crystal; symmetry; theory; result
Ba1 S4 Sn3; Pm; PBEsol, with HSE06's band energies; "percentage of hole resistivity due to acoustic phonon scattering (rounded to the nearest 5%) 5 %; hole transport relaxation time τh 13 fs; mobility of holes along the most favourable axis, computed using full matrix elements 65 cm²/(V s); magnitude of the Seebeck coefficient at a hole concentration of 10¹⁸ cm⁻³ in that model 450 uV/K; hole DOS effective mass from the HSE06 band structure 0.96 m₀; weighted hole mobility μ(m*_DOS/me)^(3/2) 40 cm²/(V s)"
RbSnP; P63mc; PBEsol, with HSE06's band energies; "percentage of hole resistivity due to acoustic phonon scattering (rounded to the nearest 5%) 20 %; hole transport relaxation time τh 23 fs; μh along c (tetragonal, trigonal or hexagonal) 210 cm²/(V s); mobility of holes along the most favourable axis, computed using full matrix elements 210 cm²/(V s); magnitude of the Seebeck coefficient at a hole concentration of 10¹⁸ cm⁻³ in that model 440 uV/K; hole DOS effective mass from the HSE06 band structure 0.84 m₀"
zinc-blende InP; F-43m; PBEsol, with HSE06's band energies; "percentage of hole resistivity due to acoustic phonon scattering (rounded to the nearest 5%) 25 %; hole transport relaxation time τh 69 fs; mobility of holes along the most favourable axis, computed using full matrix elements 220 cm²/(V s); magnitude of the Seebeck coefficient at a hole concentration of 10¹⁸ cm⁻³ in that model 440 uV/K; hole DOS effective mass from the HSE06 band structure 0.87 m₀; hole weighted mobility μw 180 cm²/(V s)"